{"formula": "rhombohedral GeSi3C", "sg": "R-3m, #166", "case": "(11-20) surface plane, slab thickness = 3.6 Å", "xc": "HSE06", "remark": "doubtful", "density of states within about 0.2 eV of the Fermi level [states/eV per atom]": 0.363}
{"formula": "monoclinic Mo2ReS5Te", "sg": "Cm, #8", "case": "two-dimensional (2D) nanosheet, 1-layer slab", "xc": "r2SCAN+D3(BJ)", "density of states within about 0.2 eV of the Fermi level [states/eV per atom]": 0.428}